DFT results

Task: estimate the DFT-r2SCAN result for the (10-11) surface of RuTa4N3 (P-6m2).
Answer: surface energy 2.77 J/m2

Task: estimate the DFT-r2SCAN result for the (211) face of K4Cu2Te2S (I-42m, tetragonal) (remark: perhaps lowered by a distortion).
Answer: surface energy 0.14 J/m2

Q: What does DFT-r2SCAN give for the (001) face of Ba6Ag5 (Immm, orthorhombic)?
A: The surface energy is 0.39 J/m2.

Task: estimate the DFT-r2SCAN result for the (001) face of Nb2N3 (Immm, orthorhombic).
Answer: surface energy 1.05 J/m2

Q: What does DFT-PBEsol give for the (01-12) face of Y2Pd6B (R-3m, rhombohedral)?
A: The surface energy is 1.68 J/m2.

Task: estimate the DFT-r2SCAN result for the (100) surface of CaGa4 (I4/mmm).
Answer: surface energy 0.72 J/m2

Task: estimate the DFT-PBEsol result for the (110) surface of TiNbAl (I4mm).
Answer: surface energy 2.03 J/m2

Q: What does r²SCAN+rVV10 give for the (100) face of MoZn4In7Sn4Sb15Br (P1, triclinic)?
A: The surface energy is 0.56 J/m2.

Task: estimate the DFT-r2SCAN result for the (10-10) surface of TaNbC2 (P63/mmc).
Answer: surface energy 2.33 J/m2

Q: What does DFT-r2SCAN give for the (100) face of Nb5N8 (Cmm2, orthorhombic)?
A: The surface energy is 1.26 J/m2.

Q: What does r²SCAN+rVV10 give for the (0001) surface of AgCdZnTe3 (P-3m1)?
A: The surface energy is 0.22 J/m2.

Task: estimate the DFT-r2SCAN result for the (211) face of LaPtCu4 (F-43m, cubic).
Answer: surface energy 1.32 J/m2

Task: estimate the DFT-r2SCAN result for the (11-20) face of SrBiAlTiO6 (R3, rhombohedral).
Answer: surface energy 1.29 J/m2

Task: estimate the DFT-r2SCAN result for the (100) face of SmPt4In (F-43m, cubic).
Answer: surface energy 1.37 J/m2

Q: What does DFT-r2SCAN give for the (110) surface of Sc3ZrRh4SbTe3 (P-43m)?
A: The surface energy is 1.47 J/m2.

Q: What does DFT-r2SCAN give for the (10-11) face of MoOsB4 (P-6m2, hexagonal)?
A: The surface energy is 3.04 J/m2.

Q: What does DFT-r2SCAN give for the (11-22) surface of hexagonal Laves phase Mn2Co3Ge (P63/mmc)?
A: The surface energy is 1.98 J/m2.

Q: What does DFT-r2SCAN give for the (10-12) face of Ta2V4O9 (P-3c1, trigonal)?
A: The surface energy is 1.61 J/m2.

Task: estimate the DFT-r2SCAN result for the (111) face of A15 Zr3Sn.
Answer: surface energy 1.60 J/m2

Task: estimate the DFT-r2SCAN result for the (100) face of Ti2Fe4SnSi (P4/mmm, tetragonal) (remark: may be polar).
Answer: surface energy 2.13 J/m2

Task: estimate the DFT-r2SCAN result for the (110) face of CsCl-type LiPd (Pm-3m, cubic).
Answer: surface energy 1.10 J/m2

Task: estimate the r²SCAN+U+rVV10 result for the (10-1) face of TlFe(CO3)(TeO3) (P1, triclinic) (remark: may be polar).
Answer: surface energy 0.45 J/m2

Task: estimate the r²SCAN+rVV10 result for the (423) face of LiZn3InS5 (P1, triclinic).
Answer: surface energy 0.70 J/m2

Q: What does DFT-r2SCAN give for the (110) surface of Mo3Sb (Pm-3n)?
A: The surface energy is 1.85 J/m2.

Task: estimate the DFT-r2SCAN result for the (001) face of Ta2FeOsAl2 (P2_1/m, monoclinic).
Answer: surface energy 2.76 J/m2

Q: What does DFT-r2SCAN give for the (100) face of WPt2 (Cmcm, orthorhombic)?
A: The surface energy is 2.78 J/m2.

Q: What does DFT-r2SCAN give for the (11-23) face of Ca3IrO6 (R-3, rhombohedral) (remark: may be polar)?
A: The surface energy is 1.20 J/m2.

Q: What does r²SCAN+rVV10 give for the (01-11) face of Cs2Cu3Au3S4 (P-3m1, trigonal) (remark: may be polar)?
A: The surface energy is 0.52 J/m2.

Q: What does DFT-r2SCAN give for the (001) face of K2Ge2SiO7 (P2_1, monoclinic)?
A: The surface energy is 0.50 J/m2.

Task: estimate the DFT-r2SCAN result for the (201) surface of CsRbCuAs (Pmn21) (remark: may be polar).
Answer: surface energy 0.28 J/m2

Q: What does DFT-PBEsol give for the (11-24) face of ThRuInH2 (P6_3/mmc, hexagonal)?
A: The surface energy is 1.13 J/m2.

Q: What does DFT-r2SCAN give for the (-111) face of Bi8In3IrTa3SbO28 (P1, triclinic) (remark: may be polar)?
A: The surface energy is 0.94 J/m2.